Simulation summary

formula & space group & theory & remark & result \\
\hline
Ag1 Mg1 Pt6 & No. 225 & PET-OMAD-S (machine-learned potential) & - & shear modulus (Hill average) 77.31 GPa; Young's modulus (Hill average) 208.1 GPa; elastic constant C11 289.4 GPa; elastic constant C12 192.7 GPa; elastic constant C44 105.9 GPa; Poisson's ratio (Hill average) 0.346 \\
Al1 B2 Ga1 In2 Sb6 & No. 1 & PET-OMat-S (machine-learned potential) & - & shear modulus (Hill average) 28.74 GPa; Young's modulus (Hill average) 72.87 GPa; Poisson's ratio (Hill average) 0.268; Vickers hardness (empirical estimate) 4.339 GPa; longitudinal speed of sound in a polycrystal 4.091 km/s; transverse speed of sound in a polycrystal 2.303 km/s \\
orthorhombic indium monosulfide & - & DFT (PBEsol) & - & shear modulus (Hill average) 20.49 GPa; Young's modulus (Hill average) 50.92 GPa; Poisson's ratio (Hill average) 0.242; longitudinal speed of sound in a polycrystal 3.379 km/s; transverse speed of sound in a polycrystal 1.970 km/s; elastic Debye temperature 228.5 K \\
B4 Sc1 Y1 & No. 191 & PET-OMat-S (machine-learned potential) & - & shear modulus (Hill average) 171.8 GPa; Young's modulus (Hill average) 378.0 GPa; elastic constant C11 394.3 GPa; elastic constant C12 16.58 GPa; elastic constant C13 63.60 GPa; elastic constant C33 342.2 GPa \\
Cd1 Mg1 S1 Se1 & No. 25 & DFT (r2SCAN) & - & shear modulus (Hill average) 17.60 GPa; Young's modulus (Hill average) 47.76 GPa; Poisson's ratio (Hill average) 0.357; longitudinal speed of sound in a polycrystal 4.444 km/s; transverse speed of sound in a polycrystal 2.096 km/s \\
YSc2In3Se6 & C2/m & DFT (PBEsol) & doubtful: it relaxed to a cell whose proportions differ from the given one's by over 8% & shear modulus (Hill average) 27.00 GPa; Young's modulus (Hill average) 67.68 GPa; highest zone-centre vibration of the computed cell 250.0 cm⁻¹; energy of mixing from ScInSe2 and YInSe2 in the R-3m structure 4.688 meV/atom; Poisson's ratio (Hill average) 0.253; longitudinal speed of sound in a polycrystal 3.863 km/s \\
C1 Hf3 N3 Zr1 & No. 123 & MACE-MPA-0 (machine-learned potential) & - & shear modulus (Hill average) 155.2 GPa; Young's modulus (Hill average) 391.6 GPa; elastic constant C11 474.2 GPa; elastic constant C12 183.1 GPa; elastic constant C13 154.5 GPa; elastic constant C33 528.2 GPa \\
Ge1 Mn2 Pd1 & No. 123 & PET-OMat-S (machine-learned potential) & - & shear modulus (Hill average) 50.04 GPa; Young's modulus (Hill average) 128.5 GPa; elastic constant C11 120.6 GPa; elastic constant C12 79.62 GPa; elastic constant C13 80.38 GPa; elastic constant C33 190.8 GPa \\
MgAl2Se4 & I-42m & PET-OMat-S (machine-learned potential) & - & shear modulus (Hill average) 19.19 GPa; Young's modulus (Hill average) 48.87 GPa; elastic constant C11 56.55 GPa; elastic constant C12 40.08 GPa; elastic constant C13 21.90 GPa; elastic constant C33 48.98 GPa \\
Cu1 In1 Mg1 Ti1 & No. 99 & PET-OMat-S (machine-learned potential) & - & shear modulus (Hill average) 39.67 GPa; Young's modulus (Hill average) 101.3 GPa; elastic constant C11 120.2 GPa; elastic constant C12 56.55 GPa; elastic constant C13 53.17 GPa; elastic constant C33 115.2 GPa \\
RhPd2Sn & P4/mmm & MACE-MPA-0 (machine-learned potential) & - & shear modulus (Hill average) 62.01 GPa; Young's modulus (Hill average) 163.8 GPa; elastic constant C11 204.7 GPa; elastic constant C12 139.1 GPa; elastic constant C13 114.7 GPa; elastic constant C33 223.4 GPa \\
Ir1 Ti2 V2 & No. 139 & MACE-MPA-0 (machine-learned potential) & - & shear modulus (Hill average) 66.25 GPa; Young's modulus (Hill average) 177.3 GPa; elastic constant C11 255.1 GPa; elastic constant C12 111.9 GPa; elastic constant C13 141.9 GPa; elastic constant C33 387.4 GPa \\